Computed values

Y3Ni2PdTl3 (Cmcm) / DFT-r2SCAN / crystallographic density D_x: 9.20 g/cm^3 / energy above the lowest-energy combination of other phases: 52 meV atom⁻¹ / cohesive energy: 4.02 eV atom⁻¹ / DOS at the Fermi level: 0.61 per eV per atom